Relaxed structures from a DFT study of these cases:
- P on Si's site with added H near the interface of nitrided SiO2 on the polar faces of 4H-SiC
- P on Si's site near the interface of nitrided SiO2 on the polar faces of 4H-SiC

They can include metastable forms and reference structures, such as a clean host or a free molecule. Learned potentials proposed many of the starting structures, and made any amorphous part.

A periodic cell (C83H4N13O62PSi121, charge +1, net moment 1 μB), relaxed in r2SCAN:
284
Lattice="11.0972 0 0 -0.4268 11.089 0 -0.4669 -0.38 26.8402" pbc="T T T"
C 7.985 0.696 0.545
C 2.025 2.053 0.715
C 3.286 7.284 0.696
C 0.208 7.943 0.689
C 10.129 2.934 0.798
C 6.341 6.51 0.757
N 5.004 1.371 0.925
C 1.214 5.052 0.865
N 8.374 8.78 0.889
N 5.405 9.56 0.868
N 2.449 10.243 0.943
N 10.543 10.965 0.899
N 7.094 3.601 0.974
N 4.192 4.278 0.975
N 9.249 5.818 1.01
Si 9.728 1.129 1.306
Si 6.68 1.896 1.35
Si 5.027 7.847 1.279
Si 1.993 8.545 1.333
Si 10.046 9.283 1.294
Si 7.103 10.001 1.252
Si 1.576 0.318 1.358
Si 3.756 2.582 1.361
Si 0.763 3.326 1.425
Si 8.776 4.129 1.43
Si 5.841 4.77 1.435
Si 2.944 5.508 1.425
Si 8.049 7.07 1.404
Si 4.138 10.751 1.36
Si -0.159 6.243 1.466
C 9.683 1.126 3.214
C 6.709 1.849 3.244
C 4.993 7.765 3.2
C 1.992 8.49 3.232
C 10.125 9.231 3.212
C 7.128 10.021 3.186
C 1.577 0.371 3.251
C 3.712 2.584 3.261
C 0.745 3.326 3.294
C 8.83 4.08 3.3
C 5.855 4.82 3.304
C 2.882 5.556 3.296
C -0.12 6.279 3.319
C 7.979 7.05 3.281
C 4.141 10.725 3.251
Si 8.836 10.479 3.842
Si 6.276 0.132 3.875
Si 3.287 0.862 3.888
Si 0.299 1.597 3.881
Si 8.406 2.345 3.886
Si 5.425 3.081 3.896
Si 2.453 3.821 3.911
Si 10.546 4.552 3.92
Si 7.556 5.321 3.919
Si 4.582 6.055 3.903
Si 1.591 6.778 3.905
Si 9.69 7.53 3.902
Si 6.698 8.29 3.857
Si 3.71 8.998 3.861
Si 0.721 9.731 3.87
C 6.276 0.128 5.782
C 3.29 0.864 5.788
C 0.299 1.598 5.779
C 8.41 2.342 5.784
C 5.431 3.084 5.79
C 2.447 3.825 5.8
C 10.548 4.559 5.803
C 7.556 5.315 5.805
C 4.579 6.054 5.795
C 1.587 6.781 5.8
C 9.688 7.527 5.793
C 6.694 8.273 5.772
C 3.711 8.995 5.774
C 0.726 9.727 5.773
C 8.835 10.471 5.755
Si 1.581 0.361 6.39
Si 9.688 1.101 6.386
Si 6.705 1.85 6.411
Si 3.727 2.591 6.407
Si 0.735 3.325 6.403
Si 8.832 4.074 6.401
Si 5.851 4.814 6.416
Si 2.875 5.554 6.411
Si -0.128 6.293 6.404
Si 7.978 7.041 6.412
Si 4.993 7.775 6.412
Si 2.008 8.504 6.413
Si 10.116 9.248 6.401
Si 7.128 9.989 6.4
Si 4.141 10.72 6.405
C 1.584 0.355 8.28
C 9.688 1.095 8.273
C 6.705 1.852 8.308
C 3.732 2.593 8.294
C 0.735 3.326 8.293
C 8.826 4.078 8.28
C 5.846 4.811 8.311
C 2.876 5.553 8.299
C -0.133 6.297 8.288
C 7.981 7.036 8.313
C 4.991 7.769 8.313
C 2.006 8.502 8.321
C 10.118 9.249 8.304
C 7.127 9.985 8.304
C 4.141 10.718 8.312
Si -0.119 -0.115 8.918
Si 7.984 0.62 8.929
Si 4.997 1.357 8.937
Si 2.034 2.069 8.883
Si 10.092 2.828 8.863
Si 7.129 3.583 8.931
Si 4.143 4.316 8.945
Si 1.162 5.083 8.888
Si 9.266 5.794 8.925
Si 6.271 6.536 8.937
Si 0.292 8.01 8.938
Si 8.412 8.763 8.934
Si 5.421 9.487 8.943
Si 2.433 10.227 8.942
Si 3.286 7.27 8.951
C 10.084 2.825 10.719
C -0.114 -0.109 10.834
C 7.986 0.624 10.835
C 4.991 1.357 10.843
C 2.043 2.055 10.756
C 7.135 3.588 10.832
C 1.163 5.091 10.758
C 9.27 5.79 10.835
C 6.274 6.536 10.838
C 8.419 8.77 10.844
C 4.142 4.316 10.862
C 3.275 7.263 10.874
C 0.281 8.004 10.86
C 5.416 9.477 10.853
C 2.428 10.222 10.868
Si 0.728 3.319 11.157
Si 9.704 1.135 11.431
Si 6.699 1.865 11.444
Si 8.861 4.053 11.436
Si 7.988 7.035 11.432
Si 1.584 0.378 11.47
Si 3.703 2.587 11.472
Si 5.862 4.813 11.475
Si 2.842 5.528 11.489
Si -0.124 6.259 11.481
Si 4.989 7.743 11.486
Si 1.982 8.493 11.465
Si 10.127 9.27 11.452
Si 7.123 9.993 11.458
Si 4.147 10.721 11.47
C 0.735 3.299 12.886
C 9.721 1.158 13.336
C 6.684 1.877 13.319
C 7.999 7.053 13.301
C 3.675 2.584 13.389
C 8.897 4.04 13.362
C 5.898 4.825 13.391
C 2.82 5.498 13.433
C -0.132 6.231 13.447
C 4.963 7.712 13.405
C 1.935 8.511 13.389
C 10.168 9.305 13.406
C 7.128 9.996 13.354
C 4.154 10.7 13.377
C 1.561 0.354 13.506
Si 0.333 1.822 13.917
Si 8.402 2.352 13.934
Si 2.209 3.715 13.905
Si -0.383 4.357 13.909
Si 7.655 5.32 13.929
Si 3.704 8.973 13.942
Si 6.274 0.159 13.968
Si 5.424 3.123 14.001
Si 9.677 7.551 13.962
Si 6.697 8.253 13.977
Si 8.811 10.556 13.962
Si 3.339 0.851 14.062
Si 4.551 5.956 14.058
Si 1.55 6.696 14.097
P 0.721 9.711 14.052
C 0.724 3.279 15.212
H 2.435 10.562 15.211
O 7.934 5.451 15.546
H 6.699 8.24 15.458
O 8.415 2.183 15.573
O 3.533 8.804 15.566
O 8.578 10.73 15.597
N 6.324 0.417 15.713
O 3.677 1.095 15.682
O 4.55 5.691 15.7
N 9.483 7.772 15.665
N 0.723 9.379 15.727
N 5.435 3.137 15.764
N 1.618 6.754 15.872
Si 7.95 0.753 16.217
Si 5.128 1.516 16.337
H 0.703 3.253 16.301
Si 2.152 8.363 16.297
Si 8.96 6.318 16.444
Si 5.029 4.521 16.745
O 10.332 5.446 16.716
Si 10.439 8.776 16.686
Si 0.586 6.244 17.198
O 6.132 5.202 17.724
O 0.042 7.708 17.692
O 7.94 0.876 17.791
O 3.929 3.946 17.83
O 8.219 6.804 17.761
O 2.561 8.461 17.821
O 9.806 9.738 17.806
O 4.969 1.56 17.948
Si 6.874 6.377 18.547
O 1.145 5.667 18.619
O 5.953 7.7 18.695
O 0.287 0.69 18.839
Si 4.022 2.618 18.777
O 2.543 2 18.968
Si 10.028 10.498 19.224
Si 7.628 0.391 19.297
O 6.022 10.36 19.331
Si 2.457 8.876 19.373
O 2.071 10.443 19.369
Si 1.731 0.768 19.584
O 9.005 -0.268 19.784
Si 5.532 8.857 19.754
O 7.439 5.831 19.947
Si 0.678 6.384 20.048
O 3.939 8.788 19.989
O 10.138 6.235 20.119
O 1.423 7.847 20.087
O 7.433 1.742 20.151
O 4.637 2.85 20.239
O -0.357 9.827 20.551
Si 8.806 5.533 20.767
O 8.934 3.906 20.868
O 6.223 8.46 21.149
O 1.426 0.882 21.183
Si 7.934 2.72 21.358
O 1.194 5.659 21.4
Si 5.139 2.634 21.761
Si 0.219 10.683 21.835
O 6.564 3.394 21.921
O 5.442 1.084 22.152
O 8.576 6.149 22.23
O 7.592 10.439 22.157
O 8.671 1.844 22.506
Si 6.606 9.217 22.511
O 10.527 0.039 22.772
O 3.994 3.129 22.768
O 1.274 9.908 22.789
Si 8.974 0.331 23.007
Si 1.296 5.784 23.008
O 5.306 9.818 23.251
O 2.351 6.926 23.446
Si 5.279 0.248 23.532
Si 7.728 6.62 23.502
O 7.341 8.174 23.456
O 1.834 4.374 23.552
O 6.394 5.715 23.665
O -0.099 6.129 23.734
O 3.717 0.238 23.862
Si 3.186 3.667 24.051
Si 2.041 10.362 24.154
O 8.621 0.009 24.57
O 4.593 7.324 24.705
O 6.138 0.874 24.776
O 4.198 4.688 24.793
Si 5.298 5.867 24.834
O 8.634 6.539 24.817
Si 2.995 7.529 24.793
O 2.579 9.065 24.929
O 1.503 0.131 25.118
O 2.649 2.536 25.076
Si 10.124 6.05 25.096
O -0.055 2.158 25.206
O 8.268 2.366 25.348
Si 7.599 0.865 25.512
O 9.979 4.468 25.46
Si 1.422 1.651 25.678
Si 9.733 2.909 25.818
O 2.522 6.706 26.119
O -0.286 7.141 26.121
O 6.138 5.861 26.209
H 0.791 4.678 26.615

A periodic cell (C83H4N13O62PSi121, charge +1, net moment 1 μB), relaxed in r2SCAN:
284
Lattice="11.0972 0 0 -0.4268 11.089 0 -0.4669 -0.38 26.8402" pbc="T T T"
C 7.983 0.711 0.539
C 2.022 2.066 0.717
C 6.337 6.524 0.749
C 3.283 7.293 0.688
C 0.206 7.957 0.677
C 10.127 2.947 0.793
N 5.002 1.388 0.918
C 1.213 5.066 0.862
N 8.371 8.796 0.88
N 5.402 9.576 0.859
N 2.447 10.26 0.938
N 10.54 10.98 0.893
N 7.091 3.618 0.965
N 4.189 4.294 0.969
N 9.248 5.833 0.999
Si 7.1 10.017 1.244
Si 9.726 1.144 1.301
Si 6.677 1.913 1.341
Si 5.024 7.862 1.27
Si 1.991 8.56 1.32
Si 10.043 9.298 1.284
Si 1.573 0.333 1.357
Si 3.754 2.598 1.355
Si 0.76 3.341 1.42
Si 8.773 4.145 1.42
Si 5.838 4.787 1.428
Si 2.941 5.523 1.422
Si 8.046 7.086 1.393
Si 4.136 10.768 1.352
Si -0.161 6.259 1.457
C 1.574 0.389 3.247
C 9.679 1.145 3.208
C 6.706 1.869 3.235
C 4.99 7.784 3.191
C 1.99 8.508 3.221
C 10.122 9.25 3.202
C 7.125 10.04 3.178
C 4.139 10.745 3.243
C 3.71 2.603 3.254
C 0.741 3.346 3.288
C 8.827 4.1 3.291
C 5.852 4.84 3.296
C 2.879 5.575 3.291
C -0.123 6.299 3.31
C 7.976 7.068 3.271
Si 6.695 8.31 3.848
Si 8.833 10.499 3.833
Si 6.273 0.153 3.866
Si 3.284 0.881 3.88
Si 0.295 1.617 3.874
Si 8.402 2.366 3.878
Si 5.423 3.102 3.889
Si 2.45 3.841 3.904
Si 10.542 4.573 3.911
Si 7.553 5.341 3.91
Si 4.58 6.075 3.895
Si 1.587 6.798 3.896
Si 9.685 7.55 3.893
Si 3.707 9.018 3.851
Si 0.718 9.749 3.861
C 8.831 10.495 5.745
C 6.273 0.154 5.772
C 3.287 0.888 5.779
C 0.295 1.622 5.77
C 8.407 2.367 5.775
C 5.429 3.11 5.782
C 2.443 3.849 5.791
C 10.542 4.584 5.793
C 7.552 5.339 5.796
C 4.576 6.078 5.788
C 1.583 6.804 5.791
C 9.683 7.551 5.784
C 6.69 8.297 5.762
C 3.708 9.018 5.765
C 0.723 9.75 5.764
Si 1.577 0.386 6.378
Si 9.684 1.126 6.376
Si 6.702 1.876 6.402
Si 3.725 2.616 6.396
Si 0.73 3.352 6.391
Si 8.828 4.1 6.394
Si 5.848 4.84 6.41
Si 2.872 5.579 6.402
Si -0.134 6.318 6.394
Si 7.973 7.064 6.403
Si 4.991 7.799 6.404
Si 2.004 8.527 6.403
Si 10.112 9.272 6.391
Si 7.124 10.014 6.389
Si 4.139 10.745 6.395
C 1.58 0.386 8.266
C 9.683 1.125 8.262
C 6.701 1.882 8.3
C 3.731 2.624 8.28
C 0.729 3.359 8.279
C 8.821 4.108 8.274
C 5.843 4.842 8.308
C 2.872 5.582 8.289
C -0.14 6.326 8.278
C 7.975 7.062 8.305
C 4.989 7.797 8.306
C 2.002 8.529 8.309
C 10.113 9.278 8.293
C 7.121 10.014 8.292
C 4.139 10.746 8.299
Si -0.125 -0.085 8.904
Si 7.98 0.648 8.919
Si 4.993 1.386 8.925
Si 2.03 2.107 8.859
Si 10.087 2.858 8.853
Si 7.125 3.613 8.926
Si 4.139 4.349 8.938
Si 1.158 5.116 8.878
Si 9.261 5.824 8.921
Si 6.267 6.567 8.939
Si 3.286 7.298 8.941
Si 0.287 8.039 8.925
Si 8.403 8.79 8.919
Si 5.417 9.514 8.935
Si 2.43 10.255 8.924
C 2.041 2.106 10.722
C 10.08 2.858 10.709
C 1.158 5.132 10.748
C -0.117 -0.075 10.818
C 7.982 0.655 10.825
C 4.986 1.387 10.831
C 7.13 3.62 10.828
C 9.264 5.824 10.835
C 6.27 6.571 10.85
C 0.274 8.037 10.845
C 8.404 8.799 10.821
C 5.411 9.506 10.847
C 2.424 10.252 10.843
C 4.138 4.356 10.858
C 3.276 7.294 10.863
Si 0.725 3.361 11.137
Si 1.591 0.43 11.419
Si 9.701 1.166 11.42
Si 6.694 1.896 11.434
Si 3.699 2.625 11.448
Si 8.857 4.084 11.431
Si 7.988 7.072 11.44
Si 1.979 8.522 11.442
Si 10.107 9.298 11.42
Si 7.118 10.022 11.447
Si 5.857 4.846 11.477
Si 2.834 5.568 11.489
Si -0.129 6.297 11.479
Si 4.979 7.779 11.499
Si 4.139 10.747 11.452
C 0.732 3.352 12.867
C 9.723 1.191 13.33
C 6.679 1.905 13.309
C 8.006 7.097 13.319
C 7.122 10.028 13.343
C 1.596 0.438 13.405
C 3.674 2.635 13.366
C 8.894 4.069 13.358
C 5.894 4.859 13.398
C 2.806 5.548 13.446
C 4.945 7.754 13.441
C 1.933 8.543 13.36
C 10.135 9.339 13.358
C 4.136 10.73 13.357
C -0.136 6.273 13.451
P 0.715 9.817 13.848
Si 6.263 0.182 13.946
Si 0.34 1.866 13.878
Si 8.397 2.379 13.934
Si 2.204 3.761 13.892
Si -0.385 4.396 13.901
Si 7.656 5.355 13.923
Si 3.348 0.911 13.995
Si 5.418 3.149 13.992
Si 9.692 7.599 13.995
Si 6.694 8.292 13.988
Si 3.671 9.022 13.97
Si 8.806 10.588 13.959
Si 4.54 5.984 14.074
Si 1.533 6.762 14.119
C 0.734 3.298 15.192
O 7.94 5.468 15.536
H 6.72 8.292 15.469
O 3.625 0.97 15.628
O 8.386 2.197 15.573
O 3.428 8.969 15.593
O 8.575 10.753 15.596
N 6.303 0.415 15.689
N 5.364 3.11 15.75
O 4.519 5.682 15.713
N 9.573 7.773 15.72
N 1.553 6.846 15.907
Si 7.924 0.759 16.212
Si 5.058 1.47 16.293
H 0.714 3.259 16.281
Si 8.992 6.293 16.443
N 0.8 9.449 16.412
Si 2.198 8.375 16.467
H 0.933 10.43 16.631
Si 4.989 4.492 16.747
O 10.347 5.378 16.681
Si 10.419 8.682 16.935
Si 0.577 6.178 17.237
O 6.102 5.168 17.722
O 7.916 0.849 17.789
O 3.89 3.901 17.827
O 8.22 6.746 17.754
O 4.931 1.509 17.907
O -0.08 7.519 17.895
O 2.78 8.16 17.936
O 9.582 9.557 17.996
Si 6.873 6.331 18.541
O 1.169 5.552 18.631
Si 3.982 2.555 18.748
O 5.969 7.667 18.713
O 0.338 0.48 18.757
O 2.527 1.869 18.895
Si 7.621 0.415 19.313
O 2.112 10.286 19.304
Si 9.975 10.43 19.303
Si 2.55 8.73 19.432
O 6.083 10.316 19.371
Si 1.768 0.609 19.525
Si 5.59 8.813 19.799
O 9.044 -0.074 19.873
O 7.442 5.782 19.937
O 7.336 1.771 20.134
O 10.154 6.154 20.149
Si 0.694 6.294 20.055
O 1.467 7.748 20.138
O 4.006 8.754 20.117
O 4.564 2.79 20.222
O -0.409 9.758 20.622
Si 8.797 5.502 20.783
O 8.898 3.877 20.912
O 1.467 0.773 21.116
O 6.321 8.402 21.17
Si 7.861 2.712 21.364
O 1.203 5.565 21.412
Si 5.077 2.613 21.746
O 6.488 3.397 21.91
Si 0.214 10.654 21.855
O 5.406 1.072 22.149
O 8.556 6.165 22.224
O 7.657 10.378 22.179
O 8.577 1.819 22.51
Si 6.642 9.184 22.535
O 3.924 3.114 22.742
O 10.55 0.129 22.767
O 1.247 9.883 22.829
Si 8.98 0.333 23.012
Si 1.283 5.756 23.015
O 5.322 9.807 23.217
O 2.337 6.906 23.434
Si 5.277 0.226 23.525
Si 7.721 6.599 23.517
O 7.325 8.153 23.528
O 1.802 4.365 23.623
O 6.394 5.685 23.664
O -0.116 6.133 23.719
O 3.719 0.196 23.878
Si 3.17 3.647 24.059
Si 2.034 10.337 24.182
O 8.64 0.013 24.579
O 4.582 7.3 24.676
O 6.146 0.856 24.76
O 4.207 4.654 24.784
Si 5.292 5.846 24.824
O 8.627 6.499 24.83
Si 2.986 7.502 24.783
O 2.567 9.035 24.948
O 1.503 0.114 25.143
O 2.658 2.503 25.08
Si 10.128 6.044 25.093
O -0.056 2.143 25.205
O 8.268 2.372 25.342
Si 7.603 0.868 25.505
O 10.005 4.461 25.457
Si 1.419 1.64 25.685
Si 9.737 2.907 25.814
O 2.53 6.677 26.114
O -0.285 7.148 26.108
O 6.127 5.866 26.202
H 0.795 4.691 26.612

A periodic cell (C83H4N13O62PSi121, charge +2), relaxed in r2SCAN:
284
Lattice="11.0972 0 0 -0.4268 11.089 0 -0.4669 -0.38 26.8402" pbc="T T T"
C 7.985 0.699 0.548
C 2.026 2.056 0.714
C 3.288 7.286 0.695
C 0.21 7.945 0.689
C 10.13 2.936 0.798
C 6.343 6.511 0.753
N 5.005 1.373 0.926
C 1.216 5.054 0.866
N 8.375 8.782 0.888
N 5.406 9.562 0.867
N 2.45 10.245 0.942
N 10.543 10.967 0.899
N 7.095 3.602 0.974
N 4.194 4.28 0.973
N 9.251 5.819 1.009
Si 7.104 10.003 1.25
Si 9.73 1.131 1.306
Si 5.029 7.848 1.276
Si 1.995 8.547 1.33
Si 10.046 9.284 1.291
Si 1.577 0.32 1.355
Si 6.68 1.898 1.351
Si 3.757 2.584 1.358
Si 0.764 3.328 1.424
Si 8.777 4.131 1.429
Si 5.843 4.772 1.432
Si 2.946 5.51 1.422
Si 8.05 7.072 1.4
Si 4.139 10.753 1.357
Si -0.157 6.245 1.465
C 9.684 1.128 3.215
C 6.709 1.851 3.246
C 4.994 7.767 3.199
C 1.993 8.491 3.232
C 10.126 9.233 3.212
C 7.129 10.022 3.187
C 1.578 0.372 3.251
C 3.713 2.586 3.261
C 0.746 3.328 3.295
C 8.831 4.082 3.301
C 5.856 4.822 3.304
C 2.883 5.558 3.296
C -0.119 6.281 3.32
C 7.98 7.051 3.28
C 4.142 10.727 3.251
Si 8.838 10.481 3.839
Si 6.277 0.134 3.872
Si 3.287 0.863 3.885
Si 0.3 1.599 3.879
Si 8.407 2.347 3.884
Si 5.426 3.084 3.894
Si 2.454 3.823 3.908
Si 10.547 4.554 3.917
Si 7.557 5.322 3.916
Si 4.583 6.057 3.899
Si 1.591 6.78 3.902
Si 9.69 7.532 3.899
Si 6.699 8.291 3.853
Si 3.711 9 3.856
Si 0.722 9.732 3.866
C 6.277 0.13 5.783
C 3.29 0.866 5.788
C 0.3 1.6 5.779
C 8.411 2.344 5.785
C 5.431 3.086 5.791
C 2.447 3.827 5.8
C 10.548 4.56 5.805
C 7.557 5.317 5.806
C 4.58 6.056 5.796
C 1.587 6.782 5.8
C 9.688 7.528 5.795
C 6.694 8.275 5.772
C 3.711 8.996 5.774
C 0.727 9.729 5.774
C 8.836 10.472 5.755
Si 1.581 0.363 6.385
Si 9.689 1.103 6.383
Si 6.706 1.852 6.406
Si 3.727 2.592 6.401
Si 0.735 3.327 6.399
Si 8.832 4.076 6.398
Si 5.851 4.816 6.412
Si 2.875 5.555 6.407
Si -0.128 6.295 6.4
Si 7.978 7.042 6.408
Si 4.994 7.776 6.407
Si 2.008 8.505 6.407
Si 10.117 9.25 6.397
Si 7.129 9.991 6.395
Si 4.142 10.722 6.399
C 1.584 0.357 8.279
C 9.688 1.097 8.275
C 6.705 1.854 8.309
C 3.731 2.595 8.294
C 0.735 3.327 8.295
C 8.826 4.08 8.283
C 5.847 4.813 8.314
C 2.876 5.554 8.301
C -0.134 6.298 8.291
C 7.98 7.037 8.316
C 4.991 7.77 8.315
C 2.006 8.503 8.321
C 10.119 9.251 8.307
C 7.128 9.986 8.305
C 4.141 10.719 8.312
Si -0.119 -0.112 8.913
Si 7.985 0.622 8.924
Si 4.997 1.36 8.928
Si 2.033 2.071 8.877
Si 10.092 2.83 8.861
Si 7.13 3.584 8.928
Si 4.144 4.317 8.939
Si 1.162 5.083 8.884
Si 9.265 5.795 8.922
Si 6.27 6.538 8.935
Si 3.287 7.271 8.944
Si 0.292 8.011 8.931
Si 8.412 8.764 8.928
Si 5.422 9.487 8.934
Si 2.432 10.228 8.931
C 10.084 2.826 10.723
C -0.112 -0.105 10.837
C 7.987 0.625 10.837
C 4.992 1.359 10.84
C 2.042 2.057 10.756
C 7.135 3.589 10.836
C 1.162 5.091 10.76
C 9.268 5.792 10.84
C 6.272 6.537 10.848
C 8.418 8.77 10.844
C 4.143 4.317 10.862
C 3.275 7.265 10.878
C 0.281 8.006 10.863
C 5.417 9.477 10.853
C 2.427 10.221 10.864
Si 0.727 3.32 11.156
Si 9.704 1.137 11.43
Si 6.699 1.866 11.44
Si 8.86 4.053 11.434
Si 7.988 7.037 11.431
Si 10.123 9.272 11.439
Si 7.124 9.994 11.449
Si 4.147 10.723 11.445
Si 1.587 0.38 11.46
Si 3.702 2.589 11.46
Si 5.861 4.811 11.475
Si 2.842 5.526 11.48
Si -0.124 6.259 11.475
Si 4.987 7.745 11.48
Si 1.98 8.495 11.451
C 0.734 3.297 12.889
C 9.723 1.16 13.345
C 6.68 1.875 13.321
C 7.998 7.055 13.308
C 3.672 2.591 13.387
C 8.895 4.039 13.37
C 5.897 4.823 13.4
C 2.822 5.497 13.425
C 4.953 7.717 13.434
C 1.933 8.521 13.406
C 10.165 9.31 13.399
C 7.126 9.998 13.352
C 4.144 10.706 13.362
C 1.579 0.35 13.52
C -0.128 6.236 13.452
Si 0.335 1.825 13.926
Si 8.398 2.348 13.94
Si 2.205 3.722 13.905
Si -0.385 4.359 13.905
Si 7.655 5.318 13.93
Si 3.69 8.993 13.869
Si 6.271 0.158 13.956
Si 3.342 0.872 14.029
Si 5.419 3.116 14.003
Si 9.681 7.551 13.956
Si 6.702 8.26 13.977
P 0.706 9.737 14.028
Si 8.808 10.561 13.96
Si 4.546 5.942 14.065
Si 1.564 6.699 14.083
C 0.722 3.292 15.219
H 6.696 8.257 15.463
O 8.385 2.16 15.579
O 7.936 5.451 15.551
O 3.391 8.941 15.578
O 8.58 10.711 15.606
N 6.297 0.375 15.713
O 3.652 0.927 15.652
O 4.54 5.677 15.707
N 9.48 7.783 15.669
N 0.675 9.468 15.707
N 5.377 3.098 15.765
N 1.649 6.755 15.851
Si 7.929 0.729 16.224
H 4.076 9.179 16.224
Si 5.064 1.467 16.319
H 0.702 3.263 16.309
Si 1.9 8.379 16.44
Si 8.924 6.347 16.453
Si 10.389 8.847 16.643
Si 5.012 4.496 16.753
O 10.312 5.521 16.778
Si 0.614 6.24 17.173
O 0.307 7.86 17.534
O 6.123 5.197 17.715
O 7.918 0.839 17.795
O 3.916 3.932 17.842
O 8.173 6.853 17.751
O 2.717 8.576 17.805
O 4.894 1.512 17.927
O 9.741 9.636 17.87
O 1.142 5.705 18.605
Si 6.846 6.377 18.551
O 5.91 7.693 18.71
O 0.284 0.615 18.796
Si 3.988 2.593 18.779
O 2.493 2.011 18.962
Si 7.62 0.39 19.318
Si 10.01 10.461 19.255
Si 2.496 8.905 19.395
O 6.018 10.35 19.35
O 2.093 10.462 19.401
Si 1.704 0.766 19.583
O 9 -0.259 19.808
Si 5.541 8.85 19.798
O 7.442 5.833 19.933
O 1.424 7.864 20.024
O 7.437 1.758 20.14
O 10.138 6.257 20.091
Si 0.678 6.401 20.054
O 3.95 8.79 20.056
O 4.626 2.805 20.229
O -0.364 9.804 20.573
Si 8.806 5.551 20.766
O 8.934 3.925 20.873
O 1.368 0.895 21.168
O 6.258 8.444 21.17
Si 7.931 2.734 21.358
O 1.198 5.691 21.398
Si 5.136 2.623 21.758
O 6.552 3.404 21.9
Si 0.205 10.685 21.85
O 5.459 1.081 22.154
O 8.579 6.192 22.214
O 7.581 10.453 22.163
O 8.668 1.854 22.501
Si 6.614 9.221 22.536
O 10.514 0.035 22.785
O 3.986 3.12 22.756
O 1.28 9.922 22.784
Si 8.963 0.342 23.017
Si 1.301 5.795 23.016
O 5.299 9.815 23.251
O 2.353 6.938 23.445
Si 5.281 0.248 23.537
O 1.84 4.378 23.534
Si 7.735 6.632 23.507
O 7.355 8.191 23.487
O 6.402 5.726 23.655
O -0.099 6.13 23.731
O 3.717 0.249 23.853
Si 3.188 3.667 24.043
Si 2.047 10.37 24.156
O 8.614 0.015 24.576
O 4.599 7.326 24.697
O 6.135 0.875 24.781
O 4.205 4.688 24.775
Si 5.304 5.868 24.826
O 8.64 6.529 24.817
Si 3.003 7.537 24.794
O 2.59 9.074 24.925
O 1.506 0.135 25.117
O 2.644 2.543 25.07
Si 10.131 6.048 25.1
O -0.058 2.154 25.203
O 8.265 2.371 25.349
Si 7.595 0.871 25.52
O 9.989 4.466 25.46
Si 1.421 1.655 25.677
Si 9.733 2.909 25.819
O 2.528 6.71 26.117
O -0.281 7.141 26.12
O 6.138 5.86 26.204
H 0.793 4.679 26.616
